1. Ag3BiCd2O6 in C2/m, electrons: HSE06+SOC max. power factor/τ (T = 300 K) 2.3 ×10¹⁰ W/(m K² s), max. power factor/τ (T = 600 K) 6.4 ×10¹⁰ W/(m K² s), max. power factor/τ (T = 900 K) 12 ×10¹⁰ W/(m K² s)
2. monoclinic CaO₈S₂Zn in C2/m, no. 12, p-type transport: r2SCAN+SOC Seebeck coefficient S at T = 600 K and doping concentration 1e+18 cm⁻³ 783 μV K⁻¹, Seebeck coefficient S at T = 600 K and doping concentration 1e+19 cm⁻³ 584 μV K⁻¹, Seebeck coefficient S at T = 600 K and doping concentration 1e+20 cm⁻³ 388 μV K⁻¹, Seebeck coefficient S at T = 600 K and doping concentration 1e+21 cm⁻³ 210 μV K⁻¹
3. orthorhombic Ag₃Cl₈Sn in C222, no. 21: r2SCAN+rVV10 vib. free energy (50 K) 25 meV atom⁻¹, vib. free energy (100 K) 19 meV atom⁻¹, vib. free energy (200 K) -6 meV atom⁻¹, vib. free energy (298 K) -43 meV atom⁻¹, vib. free energy (600 K) -197 meV atom⁻¹, vib. free energy (1000 K) -462 meV atom⁻¹
4. LiNbO2 in R3m, at 600 K: r²SCAN lattice contribution to the thermal conductivity parallel to a 11 W m⁻¹ K⁻¹, phonon thermal conductivity along b 11 W m⁻¹ K⁻¹, κ_L along c 3.1 W m⁻¹ K⁻¹
5. In5S5Br in Pmn21, electrons: r2SCAN+SOC max. power factor/τ (T = 300 K) 10 ×10¹⁰ W/(m K² s), max. power factor/τ (T = 600 K) 19 ×10¹⁰ W/(m K² s), max. power factor/τ (T = 900 K) 26 ×10¹⁰ W/(m K² s)
6. monoclinic Ag₄CdS₇Si₂ in Cc, no. 9: r²SCAN static ε_r 9
7. rhombohedral MgSe₂Zn in R3m, no. 160: r2SCAN+rVV10 and r2SCAN dominant Raman mode frequency 54 cm⁻¹, area fraction of the most intense Raman line in per cent 64, Raman efficiency dS/dΩ of the most intense line 89 ×10⁻⁹ per cm per sr, sum of the scattering efficiencies of all Raman lines 140 ×10⁻⁹ per cm per sr, average ion-clamped dielectric constant 5.26
8. BiZnInS4 in Imma, at 300 K: r²SCAN third- to second-order force ratio F_3/F_2 in percent at classical thermal displacements 20, percentage contribution of four-phonon processes to the scattering of heat-carrying phonons 10, percentage contribution of tunneling to thermal conductivity 10
9. RhSn in P213, electrons: HSE06+SOC max. power factor/τ (T = 300 K) 1.8 ×10¹⁰ W/(m K² s), max. power factor/τ (T = 600 K) 2.6 ×10¹⁰ W/(m K² s), max. power factor/τ (T = 900 K) 3.1 ×10¹⁰ W/(m K² s)
10. orthorhombic O₇RuSm₃ in Amm2, no. 38: r²SCAN root-mean-square displacement of oxygen atoms along a at 298 K 0.078 angstrom, O rms displacement from equilibrium along b, ⟨u_b²⟩^(1/2), at 298 K 0.091 angstrom, 298 K rms displacement ⟨u_c²⟩^(1/2) of oxygen atoms 0.115 angstrom
11. cubic Al₄As₃Sb in P4̄3m, no. 215, 600 K: r2SCAN+rVV10 heat-carrier mean free path (median) 170 nm, median group velocity of heat-carrying phonons 2.8 km s⁻¹, median phonon lifetime (heat-carrying modes) 58 ps
12. TlClO3 in R3m: r²SCAN max. phonon frequency 994 cm⁻¹, highest LO phonon frequency at Γ 994 cm⁻¹, average phonon frequency 341 cm⁻¹, Debye temperature Θ_D based on the mean phonon frequency ⟨ω⟩ 654 K, maximum phonon gap 312 cm⁻¹, zero-point energy (ZPE) 63.4 meV atom⁻¹
13. KBPO4F in Cc: r²SCAN largest longitudinal component of the piezoelectric stress tensor in any direction 0.16 C m⁻², maximum longitudinal piezoelectric coefficient d_33* 3.0 pC/N, max. piezo charge constant d (shear mode) 3.9 pC/N, absolute hydrostatic piezoelectric constant d_h 3.3 pC/N, max. longitudinal piezo voltage constant g 74.5 mV m/N, maximum thickness-mode electromechanical coupling coefficient k_t² 1.3 %
14. tetragonal lanthanum oxide fluoride in P4/nmm, no. 129, 600 K: r²SCAN heat-carrier mean free path (median) 6.3 nm, median group velocity of heat-carrying phonons 2.8 km s⁻¹, median phonon lifetime (heat-carrying modes) 2.3 ps
15. triclinic Ag₂BaS₃SeSn in P1, no. 1: r2SCAN+rVV10 and r2SCAN wavenumber ν̃ of the most intense IR line 349 cm⁻¹, intensity of the strongest IR band 301 km/mol, total intensity of the IR-active modes 1794 km/mol, highest longitudinal-optic (LO) polar mode frequency 367 cm⁻¹
16. famatinite Cu₃S₄Sb in I4̄2m, no. 121, n-type carriers: r2SCAN+SOC (remark: The undoped crystal's own electrons and holes change the coefficient by 10 μV/K or more up to 10²⁰ per cm³ at 300 K, up to 10²¹ at 600 K and up to 10²¹ at 900 K, and the second set's often at heavier doping and lower temperature too. Those values, of which some even have their sign reversed, hang on the overlap, and on giving electrons and holes the same relaxation time. r2SCAN can close a real gap. HSE06 gives these bands a gap of 0.43 eV) Seebeck coefficient S at T = 300 K and doping concentration 1e+18 cm⁻³ 31 μV K⁻¹, Seebeck coefficient S at T = 300 K and doping concentration 1e+19 cm⁻³ 31 μV K⁻¹, Seebeck coefficient S at T = 300 K and doping concentration 1e+20 cm⁻³ 20 μV K⁻¹, Seebeck coefficient S at T = 300 K and doping concentration 1e+21 cm⁻³ -29 μV K⁻¹
17. monoclinic Hg₃SSe₂ in Cc, no. 9, n-type carriers: r2SCAN+SOC (remark: The undoped crystal's own electrons and holes change the coefficient by 10 μV/K or more up to 10¹⁸ per cm³ at 300 K, up to 10¹⁹ at 600 K and up to 10¹⁹ at 900 K, and the second set's often at heavier doping and lower temperature too. Those values hang on the gap, and on giving electrons and holes the same relaxation time. r2SCAN can close a real gap. HSE06 gives these bands no gap) Seebeck coefficient S at T = 900 K and doping concentration 1e+18 cm⁻³ -37 μV K⁻¹, Seebeck coefficient S at T = 900 K and doping concentration 1e+19 cm⁻³ -56 μV K⁻¹, Seebeck coefficient S at T = 900 K and doping concentration 1e+20 cm⁻³ -66 μV K⁻¹
18. orthorhombic GaMg₂N₄P in Pmn2₁, no. 31, p-type transport: r2SCAN+SOC Seebeck coefficient S at T = 300 K and doping concentration 1e+18 cm⁻³ 659 μV K⁻¹, Seebeck coefficient S at T = 300 K and doping concentration 1e+19 cm⁻³ 461 μV K⁻¹, Seebeck coefficient S at T = 300 K and doping concentration 1e+20 cm⁻³ 267 μV K⁻¹, Seebeck coefficient S at T = 300 K and doping concentration 1e+21 cm⁻³ 91 μV K⁻¹
19. tetragonal Bi₂MgNi₂Zr in I4̄2d, no. 122: r²SCAN static ε_r 30
20. wurtzite-kesterite CZSiS, 300 K: r²SCAN intragranular κ_lat along the a axis (grain size 100 nm) 2.7 W m⁻¹ K⁻¹, lattice thermal conductivity along the b axis within a single 100 nm grain 2.1 W m⁻¹ K⁻¹, phonon thermal conductivity in the c direction inside one 100 nm grain 2.5 W m⁻¹ K⁻¹
21. BaPb2(CO3)2F2 in R-3m: r2SCAN+rVV10 298 K rms displacement ⟨u_c²⟩^(1/2) of barium atoms 0.089 angstrom, Ba RMS displacement ⊥ c at 298 K 0.137 angstrom, 298 K rms displacement ⟨u_c²⟩^(1/2) of lead atoms 0.098 angstrom, Pb RMS displacement ⊥ c at 298 K 0.097 angstrom, 298 K rms displacement ⟨u_c²⟩^(1/2) of carbon atoms 0.111 angstrom, C RMS displacement ⊥ c at 298 K 0.084 angstrom
22. calcium ferrite-type strontium scandate: r²SCAN root-mean-square displacement of Sr along one axis at 298 K 0.069 angstrom, root-mean-square displacement of Sc along one axis at 298 K 0.063 angstrom, root-mean-square displacement of O along one axis at 298 K 0.072 angstrom
23. monoclinic NdO₈RbW₂ in C2/c, no. 15, 300 K: r²SCAN lattice contribution to the thermal conductivity parallel to a 2.7 W m⁻¹ K⁻¹, phonon thermal conductivity along b 2.5 W m⁻¹ K⁻¹, κ_L along c 3.1 W m⁻¹ K⁻¹
24. La3Pt2CuIn3 in P-62m: PBEsol+SOC Drude plasma energy 3.3 eV, root-mean-square Fermi velocity 0.42 ×10⁶ m/s, ħω_ln 10 meV, coupling-weighted RMS phonon energy 12 meV, product λ⟨ω²⟩ of electron-phonon coupling strength and mean-square phonon energy 52 meV², energy below which phonons contribute 50% of the EPC constant λ 10 meV
25. monoclinic BiMgO₅V in P2₁/c, no. 14: r²SCAN root-mean-square displacement of bismuth atoms along a at 298 K 0.082 angstrom, Bi rms displacement from equilibrium along b, ⟨u_b²⟩^(1/2), at 298 K 0.075 angstrom, 298 K rms displacement ⟨u_c²⟩^(1/2) of bismuth atoms 0.081 angstrom, root-mean-square displacement of magnesium atoms along a at 298 K 0.078 angstrom, Mg rms displacement from equilibrium along b, ⟨u_b²⟩^(1/2), at 298 K 0.084 angstrom, 298 K rms displacement ⟨u_c²⟩^(1/2) of magnesium atoms 0.085 angstrom
26. Sr2CrVO6 in Fm-3m: r2SCAN+U root-mean-square displacement of Sr along one axis at 0 K 0.040 angstrom, root-mean-square displacement of Cr along one axis at 0 K 0.035 angstrom, root-mean-square displacement of V along one axis at 0 K 0.036 angstrom, root-mean-square displacement of O along one axis at 0 K 0.057 angstrom
27. rhombohedral Al₆Ge₅ in R3̄c, no. 167, 600 K: r²SCAN lattice contribution to the thermal conductivity parallel to a 2.9 W m⁻¹ K⁻¹, phonon thermal conductivity along b 2.9 W m⁻¹ K⁻¹, κ_L along c 3.3 W m⁻¹ K⁻¹
28. hexagonal zinc telluride in P6₃mc, no. 186: r2SCAN+SOC carrier concentration n = p in the undoped material at 900 K 8.3e+14 cm⁻³
29. Zn3BeTe4 in P-43m, holes: r2SCAN+SOC max. power factor/τ (T = 300 K) 6.0 ×10¹⁰ W/(m K² s), max. power factor/τ (T = 600 K) 17 ×10¹⁰ W/(m K² s), max. power factor/τ (T = 900 K) 33 ×10¹⁰ W/(m K² s)
30. A15 Nb₃Te: PBEsol+SOC SC transition temperature (mu star = 0.10) 4.4 K, SC transition temperature (mu star = 0.16) 1.8 K
31. cubic Gd₃InN in Pm3̄m, no. 221: r²SCAN centroid of the Gd-projected phonon DOS 100 cm⁻¹, centroid of the In-projected phonon DOS 99 cm⁻¹, centroid of the N-projected phonon DOS 348 cm⁻¹
32. tetragonal thallium monoselenide: r2SCAN+rVV10 298 K rms displacement ⟨u_c²⟩^(1/2) of thallium atoms 0.162 angstrom, Tl RMS displacement ⊥ c at 298 K 0.207 angstrom, 298 K rms displacement ⟨u_c²⟩^(1/2) of selenium atoms 0.138 angstrom, Se RMS displacement ⊥ c at 298 K 0.164 angstrom